Computed values

Crystal; Space group; Case; Functional; Remark; ²⁷Al isotropic hyperfine coupling constant [MHz]; ²⁷Al anisotropic hyperfine constant b (A∥ = a + 2b) [MHz]
α-aluminium oxide; R-3c, No. 167; complex of Cu in an interstitial position and a C-for-O substitution, charge +1, spin 1, about C1 symmetry, nucleus: Al with 5 O at 1.83 to 2.03 Å and 1 C at 2.11 Å, 2.11 Å from the atom with the most spin; PBEsol on HSE06 geometries; the isotropic part lacks core polarization; 44.2; 5.18
wurtzite aluminium nitride; -; complex of a missing N atom and a Li-for-Al substitution, charge -2, spin 1/2, about Cs symmetry, nucleus: Al with 3 N at 1.90 to 1.92 Å, with the most spin; DD-PBE0 on HSE06 geometries; the isotropic part lacks core polarization; 462; 24.9